1. nitrogen interstitial close to the SiO2/Si3N4 interface, depth of 1.7 Å in amorphous SiO2 from interface 1, 3 Si neighbor(s) in charge state +1, 2 Si neighbor(s) in charge state -3: HSE (remark: one site in one model; a metastable level; includes a wider rearrangement of the stack; the defect moves or rebonds away from this site; not converged with the cell's size; its depth differs with its charge; this method missed its lab check) -2/-3 CTL referenced to the VBM of amorphous SiO2 4.18 eV, conduction band minimum of amorphous SiO2 minus the (-2/-3) charge transition level 3.29 eV